Ag₂IF·H₂O (P2₁, monoclinic) by r2SCAN + SOC -> undoped conductivity over relaxation time (best conducting, 900 K) 0.0012 ×10¹⁸ per Ω m s, undoped conductivity over relaxation time (second, 900 K) 0.00094 ×10¹⁸ per Ω m s, undoped conductivity over relaxation time (third, 900 K) 0.00042 ×10¹⁸ per Ω m s